DFT results

formula & space group & case & theory & result \\
\hline
NiMg2O3 (11-20) surface & P-3m1, trigonal & 8.9 Å film & HSE06 hybrid DFT & average nearest-neighbor distance 2.018 angstrom; slab thickness between the outermost nuclei 7.355 angstrom; smallest interatomic separation 1.982 angstrom \\
Sc6Sn2O & - & (0001) film, about 10 Å thick (on the ordered crystal's own axes), with Ga for the outermost Sc & DFT (PBEsol) & average nearest-neighbor distance 2.466 angstrom; thickness between the outermost atoms 8.076 angstrom; substituent–host NN distance in the slab 2.720 angstrom \\
β-diniobium carbide (10-10) surface & P-31m, trigonal & 6.2 Å film & r2SCAN meta-GGA & average nearest-neighbor distance 2.095 angstrom; slab thickness between the outermost nuclei 4.604 angstrom; smallest interatomic separation 2.026 angstrom \\
ordered TiIn0.5Ga0.5 (110) surface & P4/mmm, tetragonal & 8.1 Å film & r2SCAN meta-GGA & average nearest-neighbor distance 2.781 angstrom; slab thickness between the outermost nuclei 6.529 angstrom; smallest interatomic separation 2.689 angstrom \\
TaCo & Cmcm & (110) surface, 12.7 Å film & r2SCAN meta-GGA & average nearest-neighbor distance 2.495 angstrom; slab thickness between the outermost nuclei 11.27 angstrom; smallest interatomic separation 2.375 angstrom \\
HgCu2GeSTe3 (010) surface & Cm, monoclinic & 12.7 Å film & r2SCAN meta-GGA & average nearest-neighbor distance 2.417 angstrom; slab thickness between the outermost nuclei 13.00 angstrom; smallest interatomic separation 2.135 angstrom \\
Al2Ag2La (100) surface & P4/nmm, tetragonal & 13.2 Å film & r2SCAN meta-GGA & average nearest-neighbor distance 2.741 angstrom; slab thickness between the outermost nuclei 11.26 angstrom; smallest interatomic separation 2.520 angstrom \\
NbScC2 (11-20) surface & P63/mmc, hexagonal & 8.0 Å film & r2SCAN meta-GGA & average nearest-neighbor distance 2.040 angstrom; slab thickness between the outermost nuclei 6.509 angstrom; smallest interatomic separation 1.567 angstrom \\
CuPd6As (100) surface & I4/mmm, tetragonal & 8.1 Å film & r2SCAN meta-GGA & average nearest-neighbor distance 2.576 angstrom; slab thickness between the outermost nuclei 6.601 angstrom; smallest interatomic separation 2.440 angstrom \\
CuUSb2 (101) surface & P4/nmm, tetragonal & 7.8 Å film & DFT (PBEsol) & average nearest-neighbor distance 2.791 angstrom; slab thickness between the outermost nuclei 6.880 angstrom; smallest interatomic separation 2.540 angstrom \\
BiSn2Sr2 & - & (110)-oriented slab, about 9 Å thick (on the ordered crystal's own axes), with Cd for the outermost Sn & DFT (PBEsol) & average nearest-neighbor distance 3.107 angstrom; thickness between the outermost atoms 6.771 angstrom; substituent–host NN distance in the slab 2.949 angstrom \\
Ru3TaSi2 (101) surface & P4/mmm, tetragonal & 11.1 Å film & r2SCAN meta-GGA & average nearest-neighbor distance 2.462 angstrom; slab thickness between the outermost nuclei 9.872 angstrom; smallest interatomic separation 2.401 angstrom \\
In2CuAu6 (100) surface & P42/mnm, tetragonal & 8.8 Å film & r2SCAN meta-GGA & average nearest-neighbor distance 2.681 angstrom; slab thickness between the outermost nuclei 7.882 angstrom; smallest interatomic separation 2.547 angstrom \\
CuAgTeO (100) surface & P4/nmm, tetragonal & 11.3 Å film & r2SCAN meta-GGA & average nearest-neighbor distance 2.297 angstrom; slab thickness between the outermost nuclei 10.76 angstrom; smallest interatomic separation 1.876 angstrom \\
InPd2Y2 & - & (100)-oriented slab, about 8 Å thick, with Pt for the outermost Pd & DFT (PBEsol) & average nearest-neighbor distance 2.830 angstrom; thickness between the outermost atoms 6.199 angstrom; substituent–host NN distance in the slab 2.822 angstrom \\
InMgBr3 (001) surface & Pnma, orthorhombic & 7.6 Å film & r2SCAN meta-GGA & average nearest-neighbor distance 2.726 angstrom; slab thickness between the outermost nuclei 6.458 angstrom; smallest interatomic separation 2.617 angstrom \\
Ni3Al (trinickel aluminide) & Pmmn, orthorhombic & (001) surface plane, 12.8 Å film & r2SCAN meta-GGA & average nearest-neighbor distance 2.423 angstrom; slab thickness between the outermost nuclei 11.19 angstrom; smallest interatomic separation 2.365 angstrom \\
Hf2NbGa & P4/mmm & (110) surface, 9.7 Å film & r2SCAN meta-GGA & average nearest-neighbor distance 2.865 angstrom; slab thickness between the outermost nuclei 7.588 angstrom; smallest interatomic separation 2.838 angstrom \\
Zn3Ni2IrLa3 & - & (10-10)-oriented slab, about 12 Å thick (on the ordered crystal's own axes), with Pr for the outermost La & DFT (PBEsol) & average nearest-neighbor distance 2.675 angstrom; thickness between the outermost atoms 10.90 angstrom; substituent–host NN distance in the slab 2.687 angstrom \\
PdPt (11-20) surface & P-6m2, hexagonal & 6.8 Å film & r2SCAN meta-GGA & average nearest-neighbor distance 2.617 angstrom; slab thickness between the outermost nuclei 5.379 angstrom; smallest interatomic separation 2.550 angstrom \\
FeSrB (100) surface & P4/nmm, tetragonal & 9.2 Å film & DFT (PBEsol) & average nearest-neighbor distance 2.248 angstrom; slab thickness between the outermost nuclei 7.701 angstrom; smallest interatomic separation 1.909 angstrom \\
ordered InAs0.5Sb0.5 (110) surface & Pmc21, orthorhombic & 7.7 Å film & r2SCAN meta-GGA & average nearest-neighbor distance 2.658 angstrom; slab thickness between the outermost nuclei 5.986 angstrom; smallest interatomic separation 2.564 angstrom \\
Bi2SO6 & C2/c & (001) surface, 3.9 Å film & HSE06 hybrid DFT & average nearest-neighbor distance 1.732 angstrom; slab thickness between the outermost nuclei 2.206 angstrom; smallest interatomic separation 1.454 angstrom \\
CuYOSe (100) surface & P4/nmm, tetragonal & 5.8 Å film & HSE06 hybrid DFT & average nearest-neighbor distance 2.259 angstrom; slab thickness between the outermost nuclei 4.315 angstrom; smallest interatomic separation 2.110 angstrom \\